Crystal & Symmetry & Method & Result \\
\hline
CaIn2Ga & I4/mmm & r²SCAN & interband ε2 (0.5 eV) 95; interband ε2 (0.75 eV) 64; interband ε2 (1 eV) 58; interband ε2 (1.25 eV) 45; interband ε2 (1.5 eV) 34; interband ε2 (2 eV) 19 \\
CsAuNpS$_3$ & Cmcm, No. 63 & r2SCAN+rVV10 & net moment 0.50 μB per atom \\